Computed values

P3Cl14Br in I4/m | GGA-PBEsol | CBM effective mass: 0.55 m₀
InAl3Se4 in P63mc | rev-vdW-DF2 | CBM effective mass: 0.46 m₀
triclinic silver dimolybdate, +2% biaxial strain in the (100) plane | HSE | CBM effective mass: 1.93 m₀
tungsten diselenide (WSe₂) in P-6m2, at 8 GPa | HSE06+D3 | CBM effective mass: 0.41 m₀
Mg2SSe in P3m1 | PBEsol+SOC | CBM effective mass: 0.22 m₀
MgCoAl₄O₈ in F-43m | GGA-PBEsol | CBM effective mass: 2.89 m₀
LiCaLuF₆ in P3, -0.8% uniaxial strain along [1-100] | SG4 (remark: doubtful: the differences between the cells may be largely numerical noise or rounding) | CBM effective mass: 0.55 m₀
NaHgPS₄ in I-4 | r²SCAN | CBM effective mass: 0.50 m₀
montroydite (mercuric oxide), -2.4% biaxial strain in the (010) plane, other dimensions held | LDA (remark: doubtful: it relaxed to a cell whose proportions differ from the given one's by over 8%) | CBM effective mass: 0.50 m₀
Mo₃Se₃S₂Te in Cm | TASK | CBM effective mass: 0.84 m₀
CAuClSe in Cmcm, -1% biaxial strain in the (010) plane | TASK | CBM effective mass: 0.99 m₀
GeTiO3 in P4mm, at 4 GPa | GGA-PBEsol (remark: doubtful) | CBM effective mass: 1.03 m₀
Cd₃Zn₃Se₅Te in P3m1, +1.6% biaxial strain in the (0001) plane | HSE | CBM effective mass: 0.12 m₀
SrB₂S₄ in R-3, +2% biaxial strain in the (0001) plane | HSE | CBM effective mass: 1.36 m₀
hafnon (hafnium silicate), -0.75% uniaxial strain along [110] | r²SCAN (remark: doubtful) | CBM effective mass: 2.24 m₀
calcium astatide (CaAt₂) in P-3m1, +1% biaxial strain in the (0001) plane | GGA-PBEsol | CBM effective mass: 0.20 m₀
GaFeTa₂O₈ in Cm | r²SCAN (remark: doubtful) | CBM effective mass: 3.74 m₀
CuBS2 in P21, +1.5% uniaxial strain along [001] | r²SCAN (remark: doubtful) | CBM effective mass: 0.92 m₀
CaSrO₄ in C2/m, at 12 GPa | LDA | CBM effective mass: 0.58 m₀
CsBe₄As₃ in P4/mmm, +3% uniaxial strain along [001] | HSE | CBM effective mass: 0.36 m₀
B₂SbAs in Cm | r2SCAN-L | CBM effective mass: 0.30 m₀
C₁₇H₁₀N₅O₈S₄ in P-1 | HSE12s (remark: doubtful) | CBM effective mass: 6.43 m₀
RhTeBr in R3m | rVV10 | CBM effective mass: 0.62 m₀
barium antimonate (BaSb₂O₆) in C2/c | GGA-PBEsol (remark: doubtful: it relaxed to a cell whose proportions differ from the given one's by over 8%) | CBM effective mass: 0.42 m₀
Li₆MoO₆ in R-3 | HSE | CBM effective mass: 1.81 m₀
Al₄GaNP₄ in Imm2, -1% uniaxial strain along [001] | TASK (remark: doubtful: the differences between the cells may be largely numerical noise or rounding) | CBM effective mass: 0.30 m₀
SrYF₅ in P4/mmm | vdW-DF3-opt2 | CBM effective mass: 0.81 m₀
Ge₂STe in Pmc2₁ | GGA-PBEsol (remark: doubtful: the gap is so narrow that the bands may be inverted) | CBM effective mass: 0.15 m₀
Ga4Al3P6As in R3m | r²SCAN | CBM effective mass: 0.37 m₀
C10H8I2N2Ni in C2/c, on the lattice of C10H8I2N2Pt | r2SCAN+rVV10 (remark: doubtful) | CBM effective mass: 3.25 m₀
C₄H₁₂Si in Pnma, at 8 GPa | non-SCC DFTB+LJ (tight binding) | CBM effective mass: 4.34 m₀
KSbF6 in R-3 | r²SCAN | CBM effective mass: 0.85 m₀